Relaxed structures from a DFT study of C on Hf's site near the interface of amorphous HfO2 on amorphous SiO2

They can include metastable forms and reference structures, such as a clean host or a free molecule. Learned potentials proposed many of the starting structures, and made any amorphous part.

A periodic cell (CHf39O150Si35, charge +4), relaxed in r2SCAN:
225
Lattice="11 0 0 0 11 0 0 0 24.3671" pbc="T T T"
O 6.991 3.562 0.129
Si 8.042 2.33 0.205
O 0.639 8.858 0.331
C 3.362 0.604 0.397
O 1.161 3.442 0.489
Hf 4.079 7.583 0.795
O 6.053 8.423 0.847
O 2.097 0.529 0.939
O 7.154 1.209 1.055
O 4.014 1.519 1.143
O 9.33 2.821 1.104
Hf 10.439 4.735 1.275
O 8.733 8.602 1.341
Hf 0.132 10.579 1.294
Hf 7.356 10.17 1.623
O 8.717 5.842 1.692
O 9.233 0.017 1.986
Hf 2.243 2.397 2.027
O 3.049 9.005 2.088
O 0.645 5.877 2.301
O 3.365 6.557 2.428
O 4.169 3.425 2.646
O 0.315 1.405 2.658
Hf 5.66 2.01 2.702
O 0.197 9.112 2.833
O 5.529 10.842 2.769
Hf 9.308 1.867 3.05
O 7.386 3.016 3.005
O 9.863 4.115 3.234
Hf 1.691 7.669 3.202
Hf 7.887 4.969 3.391
Hf 9.334 8.359 3.382
O 7.453 9.241 3.375
O 1.525 3.509 3.5
Hf 3.567 10.306 3.506
O 2.664 1.069 3.693
O 6.009 5.609 3.667
Hf 4.052 5.171 3.756
O 8.148 0.631 4.26
Hf 0.397 5.061 4.366
O 8.345 6.78 4.401
O 10.894 7.154 4.359
O 2.638 8.763 4.629
O 5.499 1.651 4.663
O 2.206 5.992 4.659
Hf 6.526 10.279 4.874
Hf 1.22 1.931 4.976
O 10.085 2.263 5.062
O 4.542 10.239 5.228
O 9.36 9.176 5.252
O 3.877 3.878 5.351
O 7.695 4.497 5.48
O 6.099 8.292 5.471
O 0.364 0.135 5.601
O 4.505 6.32 5.619
Hf 6.584 6.357 5.78
O 1.286 3.857 5.863
Hf 9.237 0.304 5.985
O 10.208 5.335 6.017
Hf 9.844 7.359 6.187
Hf 4.102 8.407 6.211
Hf 4.521 2.211 6.344
O 2.485 1.625 6.557
Hf 9.16 3.594 6.582
Hf 2.811 5.189 6.648
O 7.302 10.681 6.648
O 8.445 1.81 7.099
O 8.089 6.908 7.103
O 0.486 8.051 7.118
Hf 0.851 10.085 7.214
O 2.79 9.734 7.424
O 3.189 7.036 7.511
O 4.923 0.573 7.561
O 5.98 2.884 7.599
O 9.82 10.342 7.703
O 0.043 3.122 7.841
O 3.469 3.669 7.938
O 5.101 8.764 7.946
O 1.281 5.521 8.025
O 5.884 5.797 8.053
Hf 6.822 1 8.255
O 8.852 4.293 8.42
Hf 1.877 2.26 8.497
O 0.857 0.532 8.632
Hf 1.672 7.444 8.824
Hf 7.817 6.06 8.971
Hf 4.064 10.332 9.013
Hf 10.827 4.667 9.232
Hf 5.153 4.016 9.263
O 9.815 6.504 9.288
Hf 4.918 7.364 9.389
O 3.332 1.264 9.485
O 8.459 1.156 9.645
O 0.426 8.978 9.564
O 6.144 10.463 9.61
O 3.193 8.481 9.704
Hf 10.099 10.813 9.713
O 3.841 5.755 9.909
O 6.951 7.596 9.854
O 5.984 2.198 10.055
O 1.376 3.506 10.209
O 6.92 4.62 10.19
O 1.08 6.273 10.498
Hf 7.957 2.889 10.672
O 9.062 9.301 10.652
O 9.841 3.676 10.849
Hf 10.403 7.713 10.922
O 3.993 3.62 10.983
O 10.859 0.883 11.13
Hf 7.068 9.358 11.051
O 5.129 8.341 11.307
O 3.899 10.582 11.266
Hf 4.186 1.665 11.417
Hf 2.6 5.052 11.437
Hf 0.28 2.606 11.881
O 8.989 6.684 11.94
Si 4.178 9.303 12.231
O 7.32 10.918 12.209
O 2.366 1.903 12.338
O 7.837 2.432 12.533
O 0.355 8.014 12.579
O 5.396 1.588 12.93
O 1.022 4.347 12.94
O 3.508 5.91 12.927
O 7.254 8.239 13.023
Si 6.951 1.192 13.135
O 2.936 8.687 13.053
Si 8.4 7.096 13.372
O 5.208 9.756 13.432
O 0.317 1.9 13.764
Si 1.859 1.44 13.853
O 2.017 10.872 13.998
Si 0.054 7.691 14.129
O 7.724 5.902 14.213
Si 6.137 8.672 14.195
O 9.644 4.193 14.261
Si 4.304 6.034 14.325
O 9.457 7.867 14.334
Si 0.238 4.619 14.397
O 5.328 7.306 14.407
Si 2.325 9.365 14.414
O 5.056 4.612 14.569
O 0.432 6.201 14.569
O 7.286 0.904 14.682
O 2.788 2.196 14.909
O 0.972 8.701 14.975
Si 8.412 4.787 15.181
O 6.984 9.365 15.381
O 3.353 6.271 15.632
O 3.389 9.331 15.628
O 7.202 3.863 15.783
O 0.735 3.964 15.779
Si 7.563 10.841 15.855
Si 5.575 3.943 15.963
O 4.918 2.488 16.302
O 9.129 10.953 16.277
Si 3.365 2.033 16.417
O 9.195 5.438 16.441
O 0.24 1.544 16.787
O 3.04 0.545 16.937
Si 0.849 3.038 17.098
Si 4.026 6.213 17.11
Si 3.261 9.963 17.118
O 6.759 0.211 17.204
O 4.971 4.881 17.169
Si 9.955 0.765 17.42
O 2.451 2.971 17.377
O 5.082 7.427 17.369
O 7.369 6.504 17.904
O 4.626 9.864 17.905
Si 8.795 5.808 17.961
O 2.213 9.085 17.987
O 9.076 1.928 18.168
O 2.889 6.462 18.23
O 0.087 3.58 18.432
Si 6.061 10.348 18.363
Si 6.255 7.457 18.5
O 9.849 6.835 18.605
O 10.404 10.718 18.578
O 6.842 8.957 18.685
O 8.649 4.465 18.841
Si 9.615 3.196 19.032
Si 2.425 7.83 19.008
O 5.849 0.247 19.676
O 1.07 7.477 19.767
O 5.722 6.876 19.92
Si 10.488 7.397 19.962
O 3.515 8.241 20.147
Si 9.881 10.431 20.085
O 8.35 10.896 20.234
O 9.941 8.848 20.389
O 9.6 2.872 20.635
Si 6.973 0.506 20.783
O 7.099 2.087 21.043
Si 4.593 7.37 20.974
O 10.716 0.312 21.147
O 10.152 6.352 21.187
Si 8.38 2.829 21.691
O 3.805 6.146 21.677
O 5.381 8.267 22.1
O 6.581 10.701 22.145
O 8.01 4.331 22.186
Si 0.519 0.354 22.538
O 5.42 4.333 22.547
O 0.511 4.474 22.506
Si 0.024 6.019 22.492
O 1.441 9.996 22.466
O 1.26 1.834 22.651
O 1.066 7.225 22.679
Si 6.521 9.21 22.698
O 2.957 3.851 22.929
Si 4.022 5.066 22.866
O 7.935 8.511 22.967
O 8.627 1.997 23.098
Si 1.462 3.341 23.184
Si 6.815 4.611 23.253
Si 1.525 8.645 23.368
O 3.764 0.043 23.804
O 3.062 8.356 23.765
O 10.63 0.25 23.886
O 10.106 6.007 23.9
O 6.934 6.083 23.871
O 4.097 5.826 24.291
Hf 8.471 7.166 24.336
O 6.017 9.624 24.333

A periodic cell (CHf39O150Si35, charge -1, net moment 1 μB), relaxed in r2SCAN:
225
Lattice="11 0 0 0 11 0 0 0 24.3671" pbc="T T T"
O 7.108 3.344 0.126
Hf 8.027 7.211 0.149
O 5.206 9.767 0.092
Si 8.233 2.153 0.227
C 4 1.864 0.276
O 0.888 8.941 0.389
O 1.447 3.13 0.477
O 5.094 1.522 0.629
Hf 4.259 7.623 0.801
O 9.537 2.699 1.07
Hf 10.637 4.642 1.119
O 7.57 0.952 1.157
O 6.23 7.787 1.333
O 8.813 5.642 1.38
O 8.8 8.585 1.449
Hf 6.927 9.751 1.404
Hf 0.526 10.618 1.377
O 2.366 0.383 1.756
O 3.223 8.872 2.094
O 0.667 5.963 2.178
Hf 2.45 2.417 2.254
O 3.486 6.486 2.413
O 9.811 10.919 2.492
O 4.43 3.186 2.637
O 5.407 10.843 2.746
Hf 5.97 1.906 2.776
O 7.59 3.034 2.941
O 0.562 9.22 2.889
O 0.523 1.865 3.025
Hf 9.402 1.852 3.084
Hf 1.826 7.611 3.126
O 2.04 4.05 3.226
O 9.949 4.148 3.217
Hf 8.004 5.044 3.226
Hf 9.535 8.899 3.285
O 7.477 9.442 3.314
Hf 3.425 10.382 3.403
O 6.042 5.426 3.572
Hf 3.996 5.046 3.701
O 2.854 1.319 4.091
Hf 0.433 5.158 4.237
O 10.829 7.251 4.216
O 8.084 0.736 4.267
O 8.275 6.835 4.254
O 2.63 8.798 4.59
O 5.657 1.59 4.717
O 2.193 6.122 4.692
Hf 6.454 10.34 4.806
Hf 1.139 1.937 5.081
O 9.989 2.255 5.134
O 4.46 10.298 5.175
O 9.31 9.281 5.293
O 3.906 3.86 5.415
O 7.718 4.506 5.38
O 6.042 8.343 5.36
O 4.514 6.326 5.487
Hf 6.575 6.389 5.485
O 0.282 0.164 5.668
O 1.243 3.871 5.659
O 10.201 5.373 5.907
Hf 9.118 0.381 6.017
Hf 9.743 7.364 5.993
Hf 4.063 8.411 6.104
Hf 4.405 2.064 6.221
Hf 9.132 3.648 6.491
Hf 2.726 5.15 6.589
O 7.217 10.719 6.623
O 2.396 1.622 6.692
O 7.997 6.85 6.973
O 8.308 1.902 7.105
O 0.341 8.035 7.073
Hf 0.72 10.055 7.246
O 3.141 7.006 7.427
O 2.667 9.678 7.411
O 4.83 0.524 7.543
O 5.787 2.848 7.557
O 9.708 10.414 7.744
O 0.003 3.081 7.936
O 5.024 8.752 7.888
O 3.298 3.727 8.015
O 1.183 5.536 7.974
O 5.735 5.761 8.121
Hf 6.712 1.02 8.208
O 8.81 4.322 8.355
Hf 1.788 2.243 8.548
O 0.814 0.464 8.706
Hf 1.617 7.437 8.726
Hf 7.724 6.035 8.849
Hf 3.972 10.314 8.959
Hf 5.045 4.002 9.195
Hf 10.766 4.658 9.197
O 9.695 6.482 9.323
Hf 4.861 7.352 9.316
O 3.284 1.248 9.514
O 0.348 8.947 9.527
O 8.372 1.147 9.626
O 6.071 10.444 9.581
O 3.133 8.457 9.674
Hf 10.022 10.825 9.72
O 6.904 7.59 9.787
O 3.749 5.783 9.926
O 5.91 2.195 10.04
O 6.872 4.596 10.129
O 1.314 3.547 10.273
O 1.022 6.289 10.447
Hf 7.899 2.892 10.614
O 9.015 9.279 10.654
O 9.764 3.697 10.847
Hf 10.358 7.678 10.885
O 3.933 3.627 10.996
Hf 7.007 9.346 10.974
O 10.744 0.923 11.146
O 5.096 8.316 11.292
O 3.853 10.565 11.258
Hf 4.139 1.663 11.379
Hf 2.538 5.07 11.395
Hf 0.197 2.639 11.883
O 8.959 6.663 11.97
Si 4.144 9.286 12.197
O 7.275 10.883 12.171
O 2.301 1.871 12.312
O 7.77 2.428 12.483
O 0.324 7.917 12.573
O 5.351 1.55 12.917
O 3.434 5.906 12.946
O 0.974 4.354 12.956
O 7.226 8.231 13.026
O 2.892 8.675 13.015
Si 6.913 1.166 13.069
Si 8.372 7.096 13.382
O 5.157 9.738 13.418
Si 1.782 1.417 13.812
O 0.256 1.903 13.76
O 1.925 10.846 13.99
Si 0.028 7.628 14.123
O 9.588 4.151 14.213
O 7.693 5.91 14.246
Si 6.098 8.668 14.168
Si 4.262 6.027 14.312
O 9.434 7.86 14.35
Si 0.183 4.568 14.399
O 5.296 7.295 14.389
Si 2.282 9.344 14.373
O 5.017 4.6 14.544
O 7.32 0.895 14.614
O 0.357 6.148 14.644
O 2.723 2.164 14.874
O 0.963 8.636 14.958
Si 8.373 4.736 15.142
O 6.931 9.379 15.364
O 3.375 9.314 15.565
O 7.162 3.797 15.718
O 3.374 6.257 15.666
O 0.637 3.864 15.78
Si 7.539 10.854 15.809
Si 5.541 3.906 15.92
O 4.862 2.464 16.255
O 9.09 10.913 16.308
Si 3.31 2.005 16.367
O 9.172 5.308 16.426
O 3.008 0.516 16.893
O 0.196 1.437 16.897
O 6.719 0.306 17.126
Si 0.797 2.958 17.103
Si 4.106 6.201 17.118
Si 3.287 9.944 17.051
O 5.011 4.843 17.154
O 5.175 7.397 17.348
O 2.403 2.922 17.357
Si 9.876 0.689 17.505
O 4.664 9.865 17.809
Si 8.86 5.738 17.945
O 7.509 6.564 17.908
O 2.284 9.06 17.957
O 9.017 1.887 18.219
O 2.989 6.439 18.26
Si 6.077 10.382 18.27
O 0.05 3.53 18.432
Si 6.362 7.513 18.446
O 10.046 6.651 18.517
O 6.939 9.027 18.503
O 10.198 10.636 18.697
O 8.621 4.423 18.853
Si 2.532 7.829 19.001
Si 9.59 3.157 19.063
O 5.853 0.206 19.623
O 1.159 7.545 19.724
O 5.886 7.015 19.909
Si 10.613 7.229 19.912
O 3.618 8.249 20.135
Si 9.743 10.211 20.205
O 9.88 8.611 20.334
O 8.207 10.581 20.526
O 9.629 2.833 20.657
Si 6.865 0.405 20.852
O 7.169 1.977 20.943
Si 4.742 7.443 20.983
O 10.433 6.101 21.063
O 10.603 0.058 21.275
O 4.086 6.121 21.621
Si 8.386 2.722 21.69
O 7.837 4.17 22.131
O 5.457 8.379 22.089
O 6.162 10.919 22.218
O 1.173 1.864 22.367
O 1.639 10.125 22.525
Si 0.545 0.335 22.552
O 2.607 4.167 22.639
Si 10.691 6.475 22.632
O 0.97 7.463 22.599
O 5.207 4.031 22.787
Si 3.958 5.094 22.866
O 8.705 1.87 23.055
Si 6.004 9.548 23.059
O 9.407 7.245 23.175
Si 1.989 2.86 23.321
Si 6.707 4.39 23.285
Si 1.679 8.707 23.369
O 3.408 1.852 23.534
O 10.879 5.18 23.612
O 3.184 8.291 23.642
O 6.754 5.909 23.73
O 7.447 9.136 23.716
O 10.884 0.379 24.017
O 3.977 5.809 24.288

A periodic cell (CHf39O150Si35, charge +2), relaxed in r2SCAN:
225
Lattice="11 0 0 0 11 0 0 0 24.3671" pbc="T T T"
O 7.002 3.552 0.12
Si 8.055 2.323 0.208
O 0.647 8.851 0.328
C 3.383 0.595 0.39
O 1.16 3.443 0.466
Hf 4.086 7.581 0.803
O 6.064 8.408 0.846
O 2.111 0.513 0.922
O 7.164 1.2 1.044
O 4.026 1.512 1.139
O 9.338 2.814 1.108
Hf 10.454 4.729 1.297
O 8.741 8.599 1.336
Hf 0.138 10.578 1.292
Hf 7.362 10.17 1.635
O 8.723 5.833 1.699
O 9.239 0.01 1.979
Hf 2.243 2.383 2.018
O 3.07 9.003 2.085
O 0.65 5.897 2.286
O 3.38 6.554 2.425
O 0.321 1.394 2.623
O 4.186 3.42 2.645
Hf 5.664 2.006 2.727
O 0.207 9.113 2.824
O 5.538 10.837 2.766
O 7.399 3.007 3.009
Hf 9.317 1.862 3.057
O 9.873 4.114 3.238
Hf 1.698 7.663 3.202
O 1.52 3.529 3.431
Hf 7.9 4.962 3.433
Hf 9.347 8.352 3.386
O 7.459 9.223 3.373
Hf 3.566 10.309 3.512
O 2.673 1.08 3.689
O 6.019 5.591 3.679
Hf 4.057 5.161 3.771
O 8.15 0.619 4.244
Hf 0.416 5.056 4.382
O 8.36 6.78 4.408
O 10.903 7.156 4.356
O 2.213 6.008 4.643
O 2.624 8.776 4.625
O 5.493 1.648 4.674
Hf 6.535 10.248 4.887
Hf 1.24 1.985 4.981
O 10.089 2.26 5.051
O 9.371 9.182 5.239
O 4.553 10.213 5.215
O 3.885 3.871 5.349
O 7.722 4.495 5.5
O 6.108 8.267 5.473
O 0.374 0.163 5.588
O 4.507 6.306 5.624
O 1.273 3.868 5.835
Hf 6.579 6.332 5.819
Hf 9.24 0.31 5.981
O 10.207 5.353 6.026
Hf 9.838 7.356 6.191
Hf 4.098 8.387 6.218
Hf 4.516 2.213 6.369
O 2.476 1.636 6.568
Hf 9.217 3.585 6.63
Hf 2.765 5.154 6.647
O 7.312 10.671 6.643
O 8.426 1.817 7.072
O 8.089 6.925 7.12
O 0.478 8.05 7.117
Hf 0.863 10.085 7.179
O 2.801 9.735 7.396
O 4.924 0.565 7.548
O 3.135 7.027 7.472
O 5.972 2.897 7.602
O 9.829 10.344 7.683
O 3.453 3.663 7.943
O 5.097 8.739 7.936
O 10.984 3.073 7.961
O 5.889 5.803 8.042
O 1.264 5.5 8.056
Hf 6.81 1.004 8.248
O 8.817 4.299 8.437
Hf 1.834 2.255 8.511
O 0.884 0.49 8.617
Hf 1.659 7.433 8.826
Hf 7.814 6.067 8.987
Hf 4.056 10.346 8.996
Hf 5.144 4.013 9.261
Hf 10.813 4.639 9.261
O 9.806 6.496 9.309
Hf 4.911 7.373 9.401
O 3.313 1.263 9.493
O 8.45 1.154 9.631
O 0.415 8.968 9.568
O 6.128 10.463 9.604
O 3.186 8.482 9.687
Hf 10.107 10.808 9.69
O 3.832 5.759 9.899
O 6.941 7.599 9.87
O 5.976 2.2 10.048
O 1.376 3.515 10.242
O 6.902 4.627 10.199
O 1.085 6.294 10.525
O 9.054 9.305 10.639
Hf 7.946 2.887 10.666
O 9.819 3.683 10.885
Hf 10.402 7.72 10.933
O 3.991 3.626 10.986
Hf 7.062 9.378 11.048
O 10.864 0.905 11.082
O 5.119 8.345 11.315
O 3.883 10.577 11.268
Hf 4.155 1.664 11.412
Hf 2.583 5.051 11.44
Hf 0.262 2.602 11.907
O 8.991 6.693 11.963
Si 4.168 9.308 12.238
O 7.327 10.92 12.211
O 2.35 1.906 12.347
O 7.813 2.439 12.529
O 0.33 8.071 12.59
O 5.38 1.577 12.916
O 1.017 4.362 12.935
O 3.507 5.91 12.928
O 7.248 8.246 13.029
Si 6.936 1.19 13.125
O 2.934 8.681 13.065
Si 8.399 7.113 13.39
O 5.202 9.762 13.435
O 0.301 1.89 13.767
Si 1.84 1.44 13.863
O 2.033 10.874 14
Si 0.046 7.719 14.136
O 7.722 5.922 14.236
Si 6.128 8.678 14.196
O 9.636 4.197 14.26
Si 4.3 6.035 14.326
Si 0.229 4.637 14.387
O 5.324 7.308 14.409
O 9.447 7.895 14.354
Si 2.33 9.369 14.426
O 5.049 4.611 14.568
O 0.411 6.22 14.554
O 7.265 0.911 14.678
O 2.765 2.212 14.909
O 0.977 8.708 14.992
Si 8.407 4.786 15.18
O 6.972 9.372 15.386
O 3.354 6.271 15.635
O 3.401 9.326 15.635
O 7.193 3.861 15.778
O 0.736 3.992 15.772
Si 7.549 10.853 15.851
Si 5.562 3.937 15.963
O 4.902 2.482 16.301
O 9.118 10.967 16.269
Si 3.343 2.035 16.412
O 9.193 5.423 16.449
O 0.221 1.571 16.772
O 2.992 0.545 16.915
Si 0.847 3.058 17.083
Si 4.029 6.212 17.113
Si 3.256 9.972 17.117
O 6.754 0.22 17.205
O 4.971 4.88 17.167
Si 9.948 0.78 17.405
O 2.442 2.977 17.382
O 5.059 7.438 17.39
O 7.378 6.529 17.893
O 4.6 9.917 17.937
Si 8.791 5.813 17.96
O 2.213 9.076 17.985
O 9.066 1.937 18.166
O 2.877 6.435 18.229
O 0.076 3.597 18.42
Si 6.046 10.363 18.361
Si 6.246 7.465 18.488
O 9.86 6.827 18.604
O 10.41 10.736 18.563
O 6.824 8.969 18.686
O 8.638 4.476 18.853
Si 9.61 3.207 19.023
Si 2.435 7.815 18.993
O 5.867 0.258 19.686
O 1.084 7.473 19.772
O 5.749 6.868 19.922
Si 10.503 7.398 19.955
O 3.53 8.225 20.133
Si 9.902 10.437 20.068
O 8.373 10.903 20.235
O 9.955 8.853 20.368
O 9.604 2.875 20.628
Si 6.995 0.5 20.787
Si 4.611 7.363 20.962
O 10.743 0.311 21.133
O 7.11 2.081 21.06
O 10.157 6.364 21.189
Si 8.394 2.83 21.693
O 3.823 6.141 21.67
O 5.391 8.266 22.091
O 6.614 10.683 22.146
O 8.015 4.332 22.18
Si 0.533 0.346 22.532
O 5.427 4.325 22.547
O 0.522 4.473 22.477
Si 0.03 6.016 22.49
O 1.452 9.986 22.461
O 1.274 1.83 22.638
O 1.077 7.216 22.682
Si 6.544 9.19 22.696
O 2.962 3.85 22.914
Si 4.03 5.064 22.863
O 7.95 8.479 22.96
O 8.651 2.004 23.099
Si 1.466 3.34 23.171
Si 6.823 4.605 23.253
Si 1.536 8.64 23.37
O 3.792 0.035 23.8
O 3.072 8.348 23.764
O 10.639 0.244 23.875
O 10.114 5.992 23.897
O 6.937 6.075 23.873
O 4.101 5.822 24.286
O 6.045 9.607 24.33
Hf 8.482 7.148 24.354

A periodic cell (CHf39O150Si35, charge +1, net moment 1 μB), relaxed in r2SCAN:
225
Lattice="11 0 0 0 11 0 0 0 24.3671" pbc="T T T"
O 7.051 3.612 0.014
Si 8.025 2.313 0.15
Hf 8.209 7.195 0.148
O 5.526 9.581 0.133
C 3.334 0.62 0.356
O 0.773 8.877 0.425
O 1.16 3.423 0.531
Hf 4.258 7.678 0.812
O 2.088 0.525 0.924
O 7.117 1.173 0.951
O 4.024 1.473 1.137
O 9.313 2.816 1.053
Hf 10.38 4.77 1.22
O 6.356 7.927 1.218
Hf 0.098 10.575 1.306
O 8.979 8.603 1.413
Hf 7.345 9.998 1.447
O 8.571 5.778 1.665
O 9.191 0.054 1.926
Hf 2.25 2.38 2.029
O 3.141 9.022 2.08
O 0.595 5.918 2.232
O 3.43 6.585 2.394
O 0.31 1.39 2.635
O 4.192 3.408 2.618
Hf 5.671 1.963 2.667
O 5.543 10.823 2.776
O 0.27 9.194 2.907
Hf 9.309 1.846 3.001
O 7.389 2.991 2.96
Hf 1.734 7.681 3.139
O 9.867 4.133 3.182
O 7.519 9.285 3.307
O 1.528 3.533 3.433
Hf 7.89 4.93 3.433
Hf 9.403 8.405 3.412
Hf 3.579 10.324 3.51
O 2.668 1.09 3.702
Hf 4.06 5.165 3.722
O 6.023 5.579 3.7
O 8.178 0.646 4.259
Hf 0.411 5.07 4.333
O 10.928 7.168 4.349
O 8.373 6.786 4.389
O 5.506 1.652 4.642
O 2.223 6.003 4.584
O 2.652 8.76 4.602
Hf 6.556 10.275 4.811
Hf 1.229 2.006 4.973
O 10.093 2.294 5.045
O 4.571 10.227 5.213
O 3.903 3.886 5.336
O 9.374 9.2 5.289
O 6.125 8.286 5.424
O 7.726 4.485 5.498
O 0.371 0.184 5.599
O 4.509 6.328 5.605
O 1.278 3.894 5.819
Hf 6.583 6.361 5.761
Hf 9.24 0.331 5.98
O 10.213 5.351 5.995
Hf 9.841 7.348 6.179
Hf 4.109 8.399 6.186
Hf 4.528 2.215 6.327
O 2.485 1.655 6.557
Hf 9.225 3.591 6.601
Hf 2.77 5.163 6.612
O 7.299 10.697 6.61
O 8.435 1.83 7.086
O 8.086 6.91 7.1
O 0.47 8.052 7.124
Hf 0.854 10.088 7.171
O 2.797 9.741 7.379
O 4.919 0.575 7.541
O 3.135 7.036 7.453
O 5.971 2.896 7.587
O 9.828 10.36 7.698
O 3.452 3.684 7.934
O 5.102 8.742 7.917
O 0.004 3.07 7.957
O 1.263 5.508 8.041
O 5.872 5.801 8.057
Hf 6.814 0.994 8.221
O 8.838 4.303 8.423
Hf 1.847 2.257 8.488
O 0.9 0.484 8.62
Hf 1.665 7.432 8.812
Hf 7.811 6.054 8.963
Hf 4.056 10.349 8.971
Hf 5.143 4.013 9.239
Hf 10.824 4.641 9.248
O 9.801 6.493 9.311
Hf 4.916 7.372 9.376
O 3.321 1.268 9.486
O 8.448 1.14 9.631
O 0.416 8.961 9.582
O 6.134 10.456 9.588
O 3.192 8.486 9.672
Hf 10.116 10.797 9.691
O 3.824 5.772 9.903
O 6.948 7.593 9.856
O 5.974 2.198 10.041
O 1.387 3.519 10.24
O 6.911 4.615 10.183
O 1.085 6.286 10.513
Hf 7.953 2.877 10.647
O 9.059 9.296 10.647
O 9.826 3.675 10.875
Hf 10.403 7.703 10.928
O 3.998 3.632 10.981
Hf 7.064 9.371 11.028
O 10.867 0.9 11.086
O 5.127 8.341 11.305
O 3.893 10.579 11.257
Hf 4.173 1.667 11.391
Hf 2.59 5.054 11.429
Hf 0.275 2.602 11.888
O 8.988 6.68 11.969
Si 4.173 9.306 12.221
O 7.322 10.905 12.209
O 2.363 1.899 12.334
O 7.819 2.426 12.513
O 0.347 8.005 12.591
O 5.385 1.573 12.91
O 1.011 4.359 12.937
O 3.498 5.895 12.947
O 7.249 8.238 13.031
O 2.933 8.678 13.041
Si 6.94 1.182 13.114
Si 8.4 7.106 13.393
O 5.196 9.755 13.43
Si 1.849 1.429 13.844
O 0.313 1.889 13.756
O 2.02 10.86 13.989
Si 0.055 7.681 14.139
Si 6.124 8.672 14.189
O 9.63 4.186 14.269
O 7.726 5.923 14.255
Si 4.3 6.026 14.338
Si 0.228 4.608 14.392
O 5.32 7.303 14.408
O 9.457 7.882 14.353
Si 2.329 9.355 14.406
O 5.06 4.607 14.581
O 0.411 6.19 14.596
O 7.274 0.909 14.669
O 2.784 2.183 14.897
O 0.984 8.685 14.98
Si 8.415 4.786 15.196
O 6.964 9.373 15.38
O 3.4 9.306 15.613
O 3.369 6.258 15.661
O 0.73 3.928 15.764
O 7.203 3.859 15.794
Si 7.557 10.848 15.84
Si 5.573 3.926 15.972
O 9.13 10.942 16.246
O 4.921 2.464 16.291
Si 3.364 2.009 16.398
O 9.211 5.416 16.462
O 0.243 1.499 16.808
O 3.026 0.521 16.909
Si 0.86 3.001 17.078
Si 4.052 6.196 17.137
Si 3.284 9.946 17.099
O 6.785 0.229 17.206
O 4.975 4.85 17.186
Si 9.93 0.745 17.413
O 2.457 2.944 17.369
O 5.102 7.404 17.398
O 7.407 6.493 17.929
O 4.652 9.877 17.872
Si 8.83 5.799 17.982
O 2.248 9.066 17.99
O 9.053 1.937 18.117
O 2.911 6.436 18.26
Si 6.083 10.335 18.341
O 0.098 3.555 18.41
Si 6.286 7.455 18.502
O 9.904 6.813 18.62
O 6.891 8.955 18.626
O 10.29 10.709 18.609
O 8.681 4.459 18.866
Si 9.628 3.172 19.004
Si 2.472 7.821 19.022
O 5.867 0.173 19.69
O 1.118 7.484 19.796
O 5.789 6.915 19.951
Si 10.537 7.38 19.983
O 3.571 8.258 20.143
Si 9.863 10.408 20.144
O 9.968 8.821 20.414
O 8.331 10.795 20.449
O 9.636 2.784 20.589
Si 6.924 0.457 20.853
O 7.103 2.051 20.963
Si 4.661 7.427 21.002
O 10.775 0.294 21.136
O 10.178 6.343 21.201
Si 8.392 2.762 21.621
O 3.879 6.201 21.701
O 7.99 4.272 22.011
O 5.451 8.349 22.094
O 6.385 10.838 22.252
O 5.361 4.248 22.518
O 1.457 9.98 22.497
Si 0.549 0.35 22.55
Si 10.933 6.08 22.594
O 1.253 1.872 22.658
O 0.362 4.503 22.701
O 1.036 7.232 22.76
O 2.87 3.996 22.943
Si 4.048 5.117 22.898
O 8.625 1.968 23.041
Si 6.245 9.419 22.982
Si 6.817 4.587 23.081
Si 1.421 3.377 23.235
Si 1.595 8.641 23.428
O 6.969 6.128 23.466
O 7.716 8.98 23.564
O 3.688 0.14 23.699
O 3.132 8.322 23.744
O 10.638 0.238 23.873
O 9.951 6.142 23.939
O 4.24 5.878 24.304
